{"formula": "gas-phase reaction Hf(MeCp)2Me(OMe) + HF → Hf(MeCp)2F(OMe) + CH4", "xc": "transition-state theory on ωB97M(2)//PBE0-D3(BJ)", "remark": "not checked against measurements; the barrier from the reactants' complex may be much higher", "base-10 logarithm of the per-molecule reaction rate in s⁻¹ at 200 °C and p(co-reactant) = 100 Pa": 0.8, "base-10 logarithm of the per-molecule reaction rate in s⁻¹ at 300 °C and p(co-reactant) = 100 Pa": 1.1, "base-10 logarithm of the per-molecule reaction rate in s⁻¹ at 400 °C and p(co-reactant) = 100 Pa": 1.3}
{"formula": "gas-phase reaction Co(MeCp)(chd) + NH3 → Co(NH2)(chd) + MeCpH", "case": "chd: 1,3-cyclohexadiene", "xc": "transition-state theory on PBE0-D3(BJ)", "remark": "not checked against measurements; the products need a change of spin; the barrier from the reactants' complex may be much higher", "base-10 logarithm of the per-molecule reaction rate in s⁻¹ at 200 °C and p(co-reactant) = 100 Pa": -16.4, "base-10 logarithm of the per-molecule reaction rate in s⁻¹ at 300 °C and p(co-reactant) = 100 Pa": -13.0, "base-10 logarithm of the per-molecule reaction rate in s⁻¹ at 400 °C and p(co-reactant) = 100 Pa": -10.5}
{"formula": "gas-phase reaction TaI5 + H2 → TaHI4 + HI", "xc": "transition-state theory on PBE0-D3(BJ)", "remark": "not checked against measurements; the saddle lies below the separated products", "base-10 logarithm of the per-molecule reaction rate in s⁻¹ at 200 °C and p(co-reactant) = 100 Pa": -5.1, "base-10 logarithm of the per-molecule reaction rate in s⁻¹ at 300 °C and p(co-reactant) = 100 Pa": -3.6, "base-10 logarithm of the per-molecule reaction rate in s⁻¹ at 400 °C and p(co-reactant) = 100 Pa": -2.5}
{"formula": "gas-phase reaction TaEt5 + H2S → TaEt4(SH) + C2H6", "xc": "transition-state theory on ωB97M-V//PBE0-D3(BJ)", "remark": "not checked against measurements; the barrier from the reactants' complex may be much higher", "base-10 logarithm of the per-molecule reaction rate in s⁻¹ at 200 °C and p(co-reactant) = 100 Pa": -1.9, "base-10 logarithm of the per-molecule reaction rate in s⁻¹ at 300 °C and p(co-reactant) = 100 Pa": -1.3, "base-10 logarithm of the per-molecule reaction rate in s⁻¹ at 400 °C and p(co-reactant) = 100 Pa": -0.9}
{"formula": "gas-phase reaction Ga(dmap) + H2O → Ga(OH) + Hdmap", "case": "dmap: 1-dimethylamino-2-propoxo", "xc": "transition-state theory on r²SCAN-D4//PBE0-D3(BJ)", "remark": "not checked against measurements; the saddle lies below the separated products; the reactants first form a complex; the barrier from the reactants' complex may be much higher", "base-10 logarithm of the per-molecule reaction rate in s⁻¹ at 200 °C and p(co-reactant) = 100 Pa": 4.1, "base-10 logarithm of the per-molecule reaction rate in s⁻¹ at 300 °C and p(co-reactant) = 100 Pa": 4.1, "base-10 logarithm of the per-molecule reaction rate in s⁻¹ at 400 °C and p(co-reactant) = 100 Pa": 3.8}
{"formula": "gas-phase reaction La(OMe)3 + NH3 → La(NH2)(OMe)2 + MeOH", "xc": "transition-state theory on r²SCAN-D4//ωB97M-V", "remark": "not checked against measurements; the saddle lies below the separated products; the reactants first form a complex; the barrier from the reactants' complex may be much higher", "base-10 logarithm of the per-molecule reaction rate in s⁻¹ at 200 °C and p(co-reactant) = 100 Pa": -2.1, "base-10 logarithm of the per-molecule reaction rate in s⁻¹ at 300 °C and p(co-reactant) = 100 Pa": -0.4, "base-10 logarithm of the per-molecule reaction rate in s⁻¹ at 400 °C and p(co-reactant) = 100 Pa": 0.9}
{"formula": "gas-phase reaction MoOCl4 + H2 → Mo(O)HCl3 + HCl", "xc": "transition-state theory on r²SCAN-D4//PBE0-D3(BJ)", "remark": "not checked against measurements", "base-10 logarithm of the per-molecule reaction rate in s⁻¹ at 200 °C and p(co-reactant) = 100 Pa": -10.0, "base-10 logarithm of the per-molecule reaction rate in s⁻¹ at 300 °C and p(co-reactant) = 100 Pa": -7.6, "base-10 logarithm of the per-molecule reaction rate in s⁻¹ at 400 °C and p(co-reactant) = 100 Pa": -5.8}
{"formula": "gas-phase reaction SiH4 + HF → SiH3F + H2", "xc": "transition-state theory on ωB97M(2)//PBE0-D3(BJ)", "remark": "not checked against measurements; the barrier from the reactants' complex may be much higher", "base-10 logarithm of the per-molecule reaction rate in s⁻¹ at 200 °C and p(co-reactant) = 100 Pa": -10.9, "base-10 logarithm of the per-molecule reaction rate in s⁻¹ at 300 °C and p(co-reactant) = 100 Pa": -8.2, "base-10 logarithm of the per-molecule reaction rate in s⁻¹ at 400 °C and p(co-reactant) = 100 Pa": -6.3}